Simulation summary

We ran HISS on N on C's site with added H near the interface of nitrided SiO2 on the polar faces of 4H-SiC (1.4 Å into the 4H-SiC from interface 1 (4H-SiC Si face (0001), SiO2 nitrided)) (remark: one site in one model; one charge is only metastable; the same calculation in HSE06 missed its lab check) and found that its transition level above valence band of 4H-SiC (-1/-2) is 4.18 eV. When interstitial C near the interface of Al2O3 on 4H-SiC(0001) (0.5 Å into the amorphous Al2O3 from interface 2, the C face, (000-1), of 4H-SiC against Al2O3, bonded to 1 C + 3 Si at charge +2, bonded to 2 Al + 1 C + 1 Si at charge -4) is calculated with DFT-r2SCAN (remark: one site in one model; the glass itself may hold the carrier; includes a wider rearrangement of the stack; involves a charge that breaks a bond of the interface's own; not converged with the cell's size; the same calculation in HSE06 missed its lab check), the transition level above valence band of 4H-SiC (-2/-3) is 2.38 eV.